Hf0.5Zr0.5O2 in the tetragonal P42/nmc phase with 12.5% aluminum and 12.5% tantalum substitution on the cation sublattice (stress-free, one quasi-random Hf12Zr12Al4Ta4O64 cell) was studied in DFT (PBEsol) (remark: the same calculation in r2SCAN+rVV10 missed its lab check; the tetragonal cell is distorted, and is tetragonal only on average), where its energy above the polar orthorhombic phase (Pca2_1) equals -8.1 meV per formula unit.
Within PBE0-D3(BJ)//ωB97X-D3(BJ), FeCl(CO)4⁺ formation from gas-phase FeCl2(CO)4 (e⁻ + FeCl2(CO)4 → FeCl(CO)4⁺ + Cl + 2e⁻) (remark: not checked against measurements; a ground state's spin is unsure) is found to have a thermochemical threshold at 0 K of 10.63 eV.
Within HSE06 on r²SCAN+rVV10 geometries, Si-doped orthorhombic Pbcn HfO2 with 6.25% of cation sites doped (clamped to the polar phase's (111) plane at +2% biaxial strain, in its own lowest orientation, one quasi-random Hf30Si2O64 cell) (remark: not checked against measurements; the polar phase is strongly distorted) is found to have an offset of the highest occupied level from that of the polar Pca2_1 film, aligned at the anions of -0.17 eV and a CBM relative to the polar Pca21 film's CBM, anion-aligned of 0.18 eV.
Within DFT (PBEsol), Si on Co's site next to a vacancy of Co in hcp Co (space group P63/mmc) (in the lowest form on its migration path) (remark: a rival form or path lies close; the same calculation in RPBE missed its lab check) is found to have a trace of the relaxation volume tensor of -4.0 Å^3.
the reaction MoSF3(g) + e⁻ → MoF3(g) + S⁻(g) was studied in B2GP-PLYP-D3(BJ)//ωB97X-D3(BJ) (remark: not checked against measurements), where its thermochemical threshold at 0 K equals 2.03 eV.
Within ωB97M-V/SMD//B3LYP-D4, the aqueous cleavage of the In-N bond of [In(OH)3-NH2]⁻ (a cluster model of InN in an alkali) by HF with H3O⁺ (3 further explicit waters, etchant at 1 mol/L, its parts already together, a path on which the metal first binds the new group) (remark: this method missed its lab check; includes the metal's uptake of water; the metal may hold too few waters) is found to have an electronic energy of the entrance-channel complex relative to the separated-reactant asymptote of -259.2 kJ/mol, an electronic energy of TS1 (In–F bond formation) relative to the isolated reactants of -234.0 kJ/mol, a ΔE_el of the intermediate vs. separated reactants (scissile bond intact, new non-aqua ligand on the metal) of -264.1 kJ/mol, an electronic energy of the second saddle point (In-N breaking) relative to the separated-reactant asymptote of -215.2 kJ/mol and an E_elec(PC) rel. to isolated reactants of -240.9 kJ/mol.
Within r²SCAN+rVV10, a C atom (bonded to H, O and 2 C) of intact adsorbed AlMe2(OiPr) on a-InGaZnO4 (6.9 OH/nm²) (coverage 0.86 per nm²) (remark: one small patch, and a learned potential made the glass; the surface is metastable, as it has a lower form; a bond of the surface opens) is found to have a r(C-H) of 1.10 Å, a r(C-O) of 1.45 Å, a min. C-C bond distance of 1.51 Å, an upper end of the C–C bond-length range of 1.52 Å and a height h above the top non-H atom of the adsorbate-free slab of 1.6 Å.
A freestanding 1.11 nm (0001) film of hexagonal MoP (space group P-6m2, no. 187) (7 atomic layers, both faces Mo-terminated, with 5.5 H atoms/nm² adsorbed in an ordered layer on the top face, 300 K, current along [11-20]) was studied in PBEsol on rescaled r²SCAN geometries (remark: not checked against measurements), where its ballistic conductance per unit width equals 8.67 G₀/nm, its ballistic conductance per unit area equals 0.607 ×10¹⁵ S/m², its bulk-normalized ballistic conductance per area equals 0.967, its conductivity normalised by its bulk value at the same constant τ equals 0.425 and its ballistic conductance normalized to the clean-film value in the same crystallographic direction equals 0.891.